Simulation summary

NiAs-type PtSn in P63/mmc, Au substituting for Sn, 1 in 16 by GGA-PBEsol → lattice constant a 4.112 Å, lattice constant c 5.448 Å, mean distance from the doped site to its 6 nearest neighbours 2.763 Å, change in volume per atom -0.403 %
CaCu8As4 in #87, neutral arsenic antisite on the copper site (9-fold site), 26-atom host supercell, chemical potentials taken from the elemental phases by HSE (remark: doubtful: it includes the strain energy of another functional's geometry) → formation energy 1.50 eV
Rb2Au2SeTe in #38, (010) face, 10.5-Å-thick slab by r²SCAN (remark: doubtful: the cells may differ in a second way, such as a distortion that only some of them made, so their differences needn't come from the stated change) → electron affinity 2.28 eV
Mg2Pt4Pd2B in #139, (101) face, 13.9-Å-thick slab by v2-sregTM (remark: doubtful) → density of states within about 0.2 eV of the Fermi level 0.491 states/eV per atom
AuAlS2 in #13 by HSE03 → theoretical smallest direct gap 2.013 eV, hole mass (harmonic mean over directions) 0.361 m_e
LiO2Cl in P42/ncm, sheet, 3 layers by LDA → electron affinity 2.37 eV
GaAl3BAs5 in #44 by GGA-PBEsol → lowest optical phonon at the zone centre (negative if imaginary) 61.03 cm⁻¹
Rb4AlInGa4 in #44 by PET-OMat-S (machine-learned potential) → energy of mixing from Rb4Al5In and Rb4InGa5 in the Imm2 structure -5.423 meV/atom
SrSc2Te4 in #11, neutral tellurium vacancy defect (next to 4 Sc), 28-atom host supercell, chemical potentials taken from the elemental phases by LDA (remark: doubtful: it includes the strain energy of another functional's geometry) → formation energy 3.51 eV
ScSnTe in P4/nmm, (101) surface, 11.1 Å film by r²SCAN (remark: doubtful) → work function 4.75 eV
Ta4Pt in #87, (100) face, 7.1-Å-thick slab by TM → work function 3.77 eV
Ba2HfO4 in #139, (001) face, 6.7-Å-thick slab by HSE06@PBE (remark: doubtful: the cell, or its vacuum, may be too small for this result) → electron affinity 0.93 eV